DFT results

r2SCAN + Kubo-Greenwood on PBEsol geometries predicts that Ti randomly substituted for Al in cubic RuAl in Pm-3m (6.1 per 100 lattice sites, or 12% of the Al sites, atoms at rest, averaged over directions) has a residual resistivity ρ0 of 18.7 uOhm cm and a specific residual resistivity of the defects ρ0/c of 3.0 μΩ cm per % of sites.
r2SCAN + Kubo-Greenwood on PBEsol geometries gives Ti randomly substituted for Al in cubic NiAl in Pm-3m (2.8 per 100 lattice sites, or 6% of the Al sites, atoms at rest, averaged over directions) a residual resistivity ρ0 of 19.2 uOhm cm and a specific residual resistivity of the defects ρ0/c of 6.8 μΩ cm per % of sites.
LDA + Kubo-Greenwood on PBEsol geometries gives Ag randomly substituted for Mo in cubic Mo in Im-3m (12.0 per 100 lattice sites, atoms at rest, averaged over directions) a residual resistivity ρ0 of 63.1 uOhm cm and a specific residual resistivity of the defects ρ0/c of 5.3 μΩ cm per % of sites.
LDA + Kubo-Greenwood on PBEsol geometries gives Mo randomly substituted for W in cubic W in Im-3m (6.0 per 100 lattice sites, atoms at rest, averaged over directions) (remark: the extrapolation to zero broadening is over 20% unsure; may be somewhat high, as the method gives the perfect crystal a resistivity too; spin-orbit coupling, which is left out, would probably raise it) a residual resistivity ρ0 of 0.44 uOhm cm and a specific residual resistivity of the defects ρ0/c of 0.073 μΩ cm per % of sites.